Calculated properties

| crystal | space group | functional | result |
|---|---|---|---|
| K7O2ICl2 | I4/mmm | r²SCAN+rVV10 | mean Bader atomic volume of potassium 22.0 Å3; mean Bader atomic volume of oxygen 20.4 Å3; mean Bader atomic volume of iodine 55.2 Å3; mean Bader atomic volume of chlorine 42.8 Å3 |
| Tb2Pt7In16 | #65 | DFT (r2SCAN) | In 5p electron count per atom (filled states) 2.0; centre of gravity of the occupied In 5p states with respect to the Fermi energy -3.51 eV |
| Zr2Pd3Au2 | #12 | DFT (r2SCAN) | ωp 3.40 eV; root mean square (RMS) electron velocity on the Fermi surface 4.53 ×10⁵ m/s; ρ0λ product 20.7 ×10⁻¹⁶ Ω m²; minimum plasma frequency 2.71 eV; maximum Drude plasma frequency 3.79 eV; figure of merit ρλ along the optimal transport axis 16.7 ×10⁻¹⁶ Ω m² |
| Ca2O(SO4) | #12 | DFT (r2SCAN) | electron m* (∥ b) 0.59 m_0; effective mass of electrons at an angle of 2° to the normal of the (100) plane 0.69 m_0; me* at 2° from c 0.82 m_0 |
| Sr2Pd3GaGe4 | #115 | DFT (r2SCAN) | ε1 at 633 nm -7.6; Im(ε) at 633 nm 15 |
| Tl5CmS4 | #12 | r²SCAN+rVV10 | largest on-site spin moment (sphere-integrated) 6.68 μ_B |
| BaNd2NiO5 | #71 | r²SCAN+U | me* 0.91 m_0 |
| Ca2Pd15Ag2 | #166 | DFT (r2SCAN) | ωp 3.12 eV; root mean square (RMS) electron velocity on the Fermi surface 2.50 ×10⁵ m/s; ρ0λ product 15.3 ×10⁻¹⁶ Ω m²; minimum plasma frequency 3.00 eV; maximum Drude plasma frequency 3.18 eV; figure of merit ρλ along the optimal transport axis 15.0 ×10⁻¹⁶ Ω m² |